initially bare ZrN(100), after adsorbing 19.1 O per nm² (0.84 nm² cell) was studied in r2SCAN+rVV10 (remark: a rebuilt layer, which a real surface needn't reach; from a provisional projection; the slab may be too thin), where its mean O-Zr ICOHP (added O bonded to 3 Zr) equals -4.56 eV and its mean O-Zr bond order ICOBI (added O bonded to 3 Zr) equals 0.60.